According to rev-vdW-DF2, a 1,5-cyclooctadiene (cod) adlayer on Rh(111) (1.01 nm² cell, cod: 1,5-cyclooctadiene) (remark: a forced packing, past saturation) has a work function (4.0 per nm²) of 4.31 eV and a mean Bader charge per adsorbate (4.0 per nm²) of -0.17 e.
According to PBEsol + Landauer transport, the Σ9 (110) twist grain boundary in fcc Cu (remark: the same calculation in r2SCAN missed its lab check) has a specific resistance of 0.238 fΩ m², a mean electron reflection probability of 21.9 % and a Landauer conductance per area of 0.9173 ×10¹⁵ S/m².
At the HSE06 (partly with r2SCAN force constants) + T-matrix and Boltzmann transport level, a hydrogen interstitial in w-InN (q = +1, defect density 1×10²⁰ cm⁻³, without phonon-carrier scattering, orientational average) (remark: the same calculation in r2SCAN missed its lab check on dopants that give free carriers; the defect's scattering is probably a little low; from a small supercell, whose images affect the defect strongly; rough, as an atom is too loosely held to be harmonic) shows a lattice thermal conductivity at 300 K (free paths limited by boundaries to 20 nm) of 10.5 W/(m K), a lattice thermal conductivity at 300 K (free paths limited by boundaries to 100 nm) of 23.1 W/(m K) and a lattice thermal conductivity at 300 K (free paths limited by boundaries to 1000 nm) of 43.2 W/(m K).
At the PBEsol + Kubo-Greenwood level, randomly placed Si atoms on Al sites in Al [Fm-3m] (12.0 per 100 lattice sites, atoms at rest, averaged over directions) (remark: not checked against measurements) shows a residual resistivity of 4.9 μΩ cm and a residual resistivity per defect concentration of 0.41 μΩ cm per % of sites.
According to RPBE//rev-vdW-DF2, acac detachment on Al/Ir-terminated IrAl(110) (Al(N(CH3)2)(acac) → Al(N(CH3)2) + acac, all species adsorbed) (acac: acetylacetonate) (remark: this method puts whole depositions too far uphill) has a reaction energy (each species adsorbed separately) of 1.33 eV.
At the RPBE ΔSCF on r2SCAN+rVV10 geometries level, a C atom (bonded to 3 H and C) of intact adsorbed BuOH on adsorbate-free Mo(110) (θ = 0.89 nm⁻²) (remark: not checked against measurements; the hole is probably overscreened in this small cell) shows a core-level C 1s binding-energy shift (relative to C bonded to 3 H and C in gaseous BuOH, after adding the adsorbate-free surface's work function) of -1.07 eV.
According to r2SCAN+rVV10, H2O adsorbate on a GaN(10-10) slab whose top Ga each carry one F and whose top N each carry one H (intact molecule, surface coverage 1.01 nm^-2) has a net Bader charge on the adsorbate of 0.03 e and a vacuum level shift on adsorption of -0.64 eV.
At the CCSD(T)//ωB97X-D3(BJ) level, gaseous ScCl2I (name: dichloroiodoscandium) (remark: not checked against measurements; probably a little low, as the bonds to iodine come out too short) shows a vertical electron affinity of 1.65 eV and an anion vertical detachment energy of 2.14 eV.
According to r2SCAN on r2SCAN+rVV10 geometries, a C atom (bonded to O and W; C-O 1.14 Å, C-W 2.10 Å; one of 2 alike) of intact adsorbed W(CO)6 on bare Si(100) slab with p(2×2) dimer buckling (θ = 0.85 nm⁻²) (remark: at best metastable, as a reacted form is lower) has a Bader charge of C (ground state) of 0.93 e and a range of the initial-state C 1s shifts over the like atoms (highest less lowest) of 0.07 eV.
At the r2SCAN ΔSCF level, an In atom (neighbours O at 2.05, 2.11, 2.15, 2.17 and 2.20 Å; nearest metal Zn at 3.01 Å; 2.26 Å from the defect) at an O vacancy (charge +2; the missing O was bonded to 2 In, 1 Ga and 1 Zn; nearest metals In at 2.3 Å, In at 2.3 Å, Zn at 2.5 Å, Ga at 2.9 Å and Ga at 3.2 Å) in amorphous InGaZnO4 (remark: not checked against measurements; a learned potential made the glass; without the cell's charged background, about 0.2 eV higher per unit of positive charge) shows a core-level In 3d binding-energy shift (relative to its element's mean in the defect-free film) of 0.46 eV.
At the LAK on r2SCAN geometries level, an O atom (of a hydroxyl; neighbours In at 2.20 Å (which has 4 O), In at 2.50 Å (6 O), In at 2.52 Å (6 O); H at 0.993 Å; 0.99 Å from the defect) at interstitial H (charge -1; as a hydroxyl; nearest metals In at 2.3 Å, In at 2.6 Å, In at 2.7 Å, In at 2.8 Å and In at 3.0 Å) in a-In2O3 (remark: such values missed their lab check; a learned potential made the glass; it may ionize in a larger cell; metals trap two of the electrons, and in HSE06 such forms are almost never as stable as charge +1; includes a lasting rearrangement of the glass; the sign means little, as η is near 1) shows a quadrupole coupling C_Q of ¹⁷O of 4.48 MHz and a field-gradient asymmetry η of 0.95.
According to r2SCAN+rVV10//rev-vdW-DF2, the dissociation of adsorbed CH3CHCH2 into adsorbed CH3CHCH and H on the N/Ti-terminated TiN(100) surface (remark: not checked against measurements) has a reaction energy (each species adsorbed separately) of 0.85 eV.